Computed values

When a substitutional Pt impurity complexed with a substitutional Te impurity (PtSi–TeSi) in Si-I (charge +1, spin 1/2, about Cs symmetry, nucleus: Si with 4 Si at 2.35 to 2.37 Å, 3.88 Å from the atom with the most spin, mean of 2 alike) is calculated with r2SCAN on HSE06 geometries (remark: the isotropic part lacks core polarization), the isotropic ²⁹Si hyperfine coupling a is -35.8 MHz and the axial ²⁹Si hyperfine coupling b (A∥ = a + 2b) is -4.90 MHz.
We ran PBEsol on HSE06 geometries on a Si antisite on the N site complexed with Ti on the Si site (SiN–TiSi) in β-Si3N4 in P63/m, hexagonal (charge 0, spin 1/2, on the N site with 3 Si at a mean 1.73 Å, about Cs symmetry, nucleus: Si with 4 N at 1.71 to 1.75 Å, 3.62 Å from the atom with the most spin, mean of 2 alike) (remark: the isotropic part lacks core polarization) and found that its isotropic ²⁹Si hyperfine coupling a is -5.69 MHz and its axial ²⁹Si hyperfine coupling b (A∥ = a + 2b) is -0.48 MHz.
When P on the C site complexed with vanadium on the Si site in 4H-SiC (4H polytype, charge 0, spin 1, on the quasi-cubic site of C and the quasi-cubic site of Si, about C3v symmetry, nucleus: Si with 4 C at 1.84 to 1.93 Å, 2.69 Å from the atom with the most spin, mean of 3 alike) is calculated with HSE (remark: the isotropic part lacks core polarization), the isotropic ²⁹Si hyperfine coupling a is -15.1 MHz and the axial ²⁹Si hyperfine coupling b (A∥ = a + 2b) is -0.64 MHz.
When Al on the Si site complexed with P on the Si site (AlSi–PSi) in orthorhombic Si2N2O in Cmc21, orthorhombic (charge -1, spin 1/2, about C1 symmetry, nucleus: Si with 1 O at 1.62 Å and 3 N at 1.71 to 1.73 Å, 2.98 Å from the atom with the most spin) is calculated with HSE (remark: this charge is never the stable one; the isotropic part lacks core polarization), the isotropic ²⁹Si hyperfine coupling a is -16.9 MHz and the axial ²⁹Si hyperfine coupling b (A∥ = a + 2b) is -1.28 MHz.
When Al on the Si site complexed with H in an interstitial position (Al_Si–H_i) in hafnon (HfSiO4) (charge +1, spin 1/2, about C1 symmetry, nucleus: Si with 4 O at 1.62 to 1.63 Å, 3.43 Å from the atom with the most spin) is calculated with PBEsol on HSE06 geometries (remark: the isotropic part lacks core polarization), the isotropic ²⁹Si hyperfine coupling a is 3.07 MHz and the axial ²⁹Si hyperfine coupling b (A∥ = a + 2b) is -0.20 MHz.
We ran PBEsol on HSE06 geometries on F on the O site (FO) in tetragonal ZrSiO4 in I41/amd, tetragonal (charge 0, spin 1/2, about Cs symmetry, nucleus: Si with 4 O at 1.63 to 1.64 Å, 3.65 Å from the atom with the most spin) (remark: this charge is never the stable one; the isotropic part lacks core polarization) and found that its isotropic ²⁹Si hyperfine coupling a is -15.9 MHz and its axial ²⁹Si hyperfine coupling b (A∥ = a + 2b) is -0.41 MHz.
When interstitial F next to interstitial O in zinc-blende SiGe in F-43m (an ordered alloy, charge 0, spin 1/2, about Cs symmetry, nucleus: Si with 4 Ge at 2.39 to 2.40 Å, 5.95 Å from the atom with the most spin) is calculated with r2SCAN on HSE06 geometries (remark: this charge is never the stable one; sensitive to the k-mesh; the isotropic part lacks core polarization), the isotropic ²⁹Si hyperfine coupling a is -18.8 MHz and the axial ²⁹Si hyperfine coupling b (A∥ = a + 2b) is -2.40 MHz.
When Hf on the Si site complexed with Hf on the Si site (HfSi–HfSi) in quartz (SiO2) in P3221, trigonal (charge -1, spin 1/2, about C1 symmetry, nucleus: Si with 4 O at 1.58 to 1.63 Å, 5.15 Å from the atom with the most spin) is calculated with HSE (remark: the isotropic part lacks core polarization), the isotropic ²⁹Si hyperfine coupling a is -11.1 MHz and the axial ²⁹Si hyperfine coupling b (A∥ = a + 2b) is -0.79 MHz.
We ran HSE on Si on B's site next to a vacancy of N in BN in F-43m (charge -1, spin 1/2, about C1 symmetry, nucleus: Si with 3 N at 1.89 to 1.97 Å and 3 B at 2.00 to 2.14 Å, part of the defect, 2.14 Å from the atom with the most spin) (remark: the isotropic part lacks core polarization) and found that its isotropic ²⁹Si hyperfine coupling a is 43.7 MHz and its axial ²⁹Si hyperfine coupling b (A∥ = a + 2b) is -30.5 MHz.
We ran r2SCAN on HSE06 geometries on Si on Al's site next to Si on Al's site in theta-Al2O3 in C2/m (charge -1, spin 1/2, on the Al site with 4 O at a mean 1.77 Å and the Al site with 6 O at a mean 1.93 Å, about Cs symmetry, nucleus: Si with 3 O at 1.62 to 1.66 Å and 1 Si at 2.23 Å, part of the defect, 2.23 Å from the atom with the most spin) (remark: this charge is never the stable one; the isotropic part lacks core polarization) and found that its isotropic ²⁹Si hyperfine coupling a is -190 MHz and its axial ²⁹Si hyperfine coupling b (A∥ = a + 2b) is -8.35 MHz.